DFT results

Compound	System	Functional	Remark	log10 A (s⁻¹), reaction from the adsorbed state, 250 °C	Common logarithm of the forward reaction rate coefficient (per second, from the adsorbed state) at 250 °C
amorphous SiO2 with 4.1 OH per nm², carrying the product of Ru(chd)(CO)3 → Ru(chd)(CO)2* + CO	reaction Ru(chd)(CO)2* + H2 → RuH(CO)2(chd·H)*, 1.45 nm² cell, gas at 10 Pa	transition-state theory on r2SCAN+rVV10	not checked against measurements; one patch of a glass that a learned potential made; the precursor's own reaction is doubtful; the slab has a lower form; with estimated vibrations	9.3	-3.4